{"formula": "orthorhombic Cr5Nb6Ni", "sg": "No. 71", "case": "-1.2% uniaxial deformation along [001]", "xc": "MACE-MPA-0 (machine-learned potential)", "volume [Å³/atom]": 14.9}
{"formula": "tetragonal Co5CuP", "sg": "No. 123", "xc": "PBEsol+DMFT", "largest lasting moment of a d shell in the paramagnet [μB]": 1.565, "largest instantaneous moment of a d shell [μB]": 1.841}
{"formula": "rhombohedral MgNiO6Sn2", "sg": "No. 146", "case": "magnetic moments reversed on every other (10-10) plane", "xc": "r²SCAN", "net moment [μB/atom]": 0.00}
{"formula": "tetragonal AgAuEr", "sg": "No. 107", "xc": "MACE-MPA-0 (machine-learned potential)", "remark": "without LO-TO splitting", "top optical phonon [cm-1]": 135}
{"formula": "WPt6Ga", "sg": "P4/mmm", "xc": "PET-OMat-S (machine-learned potential)", "lowest optical phonon at the zone centre (negative if imaginary) [cm⁻¹]": 67.74}
{"formula": "tetragonal As2NiSrV", "sg": "No. 119", "xc": "LDA", "energy of formation [eV/atom]": -0.74}
{"formula": "MnIr3Al2", "sg": "P-3m1", "case": "spins up-up-down-down", "xc": "GGA-PBEsol", "largest spin moment on one atom [μB]": 3.458, "density of states within about 0.4 eV of the Fermi level [states/eV per atom]": 0.401}
{"formula": "MgGa2SnO6", "sg": "R3", "xc": "HSE", "remark": "doubtful: it includes the strain energy of another functional's geometry", "energy of formation [eV/atom]": -2.06}
{"formula": "Ti3Pd2PtIn3", "sg": "P-62m", "case": "+1.2% uniaxial strain along [0001]", "xc": "r²SCAN", "calculated band gap [eV]": 0.00}
{"formula": "rhombohedral IrNi2Si4", "sg": "No. 166", "xc": "vdW-DF-cx", "volume [Å³/atom]": 13.6}
{"formula": "tetragonal Cu3Pt5", "sg": "No. 123", "xc": "r²SCAN+SOC", "energy of formation [eV/atom]": -0.11}
{"formula": "tetragonal MnTe8Ti", "sg": "No. 89", "xc": "r²SCAN+rVV10", "net moment [μB/atom]": 0.36}